DFT results

1. In2La2Ge2O [I4/mmm]: r2SCAN bulk elastic modulus 65 GPa
2. Fe2Pr2O3Se2 [I4/mmm]: HISS highest spin moment of any atom 3.312 Bohr magnetons
3. ordered Mg0.4Hg0.6S0.2Se0.8 [R3m]: MACE-MPA-0 (machine-learned potential) volume per atom 29 Å3/atom
4. GaP [Pa-3], using the GaAs cell parameters: PBEsol bulk elastic modulus 44 GPa [expt.: unstrained GaP (zincblende, F-43m): bulk modulus 88.7 GPa]
5. TbNaO2 [I4_1/amd]: PBEsol enthalpy of formation -2.8 eV atom⁻¹
6. TaZrSi3C5 [Cm]: r2SCAN average Zr-site bond length (4 nearest neighbors) 2.192 Å
7. Cu3Au-type Ni3Pt, +3% [110] uniaxial strain: r2SCAN magnetic moment per atom 0.7 Bohr magnetons per atom [expt.: unstrained Ni3Pt (Cu3Au type, Pm-3m): saturation moment per atom 0.415 μB (0 K, ordered state)]
8. In2Cu2O2SSe [P4mm]: LDA volume per atom 15 Å3/atom
9. Fe5Pt6Co [Cmmm]: PBEsol magnetic moment per atom 1.5 Bohr magnetons per atom
10. Cd3Au4Hf2 [P-3m1]: PET-MAD-S 1.6 (machine-learned potential) enthalpy of formation -0.3 eV atom⁻¹
11. C10H18Br2N4S2Sn [P-1]: optB88-vdW (remark: doubtful: the cell's symmetry or starting geometry may have kept it from a lower structure) computed band-gap energy 3.4 eV
12. ZnSr2AsPO8 [R3m]: mBJ computed direct gap E_g,dir 5.148 eV
13. CdBaO2 [P4/mmm]: HISS (remark: doubtful) computed band-gap energy 1.0 eV
14. Pd2Fe [Pnma]: PBEsol+DMFT maximum long-time d-shell magnetic moment in the paramagnetic phase 2.900 Bohr magnetons, largest instantaneous d-shell moment m_inst 3.021 Bohr magnetons
15. Pb4HgTe5 [I4/mmm]: r2SCAN unit-cell parameter a 4.584 Å, cell parameter along the c axis 32.10 Å, density ρ 8.212 g/cm³, mean NN distance 3.156 Å
16. Li2GeTe3 [P1]: PBEsol (remark: doubtful) hole effective mass (harmonic mean over directions) 0.769 m0
17. AuSrAs [P-6m2], -2.4% (0001) biaxial strain: PBEsol volume per atom 24 Å3/atom
18. RbKGeF6 [P312]: PET-MAD-S 1.6 (machine-learned potential) frequency of the lowest Γ-point optical mode (negative values denote imaginary frequencies) -36.94 cm⁻¹
19. Hf2Ta2S5Se3 [P3m1], at 6 GPa: r2SCAN-L D(E) averaged from about 0.4 eV below to about 0.4 eV above E_F 0.329 states/eV per atom
20. Pt5S3Se6Te [P3m1], +0.75% biaxial strain in the (0001) plane: r2SCAN+D3(BJ) perpendicular strain ε_⊥ along the (0001) normal -1.583 %
21. Mg6SnO8 [Fm-3m]: HSE06+BSE RI at 589 nm (incl. excitons) 1.839
22. BiMoN3 [Ama2]: rSCAN electron effective mass 0.42 m0
23. WCu3 [Fm-3m], -3.6% biaxial strain in the (001) plane: PET-OMat-S (machine-learned potential) volume per atom 13 Å3/atom
24. AlBiS [Cmc21], -1% biaxial strain in the (001) plane: LDA D(E) averaged from about 0.2 eV below to about 0.2 eV above E_F 0.130 states/eV per atom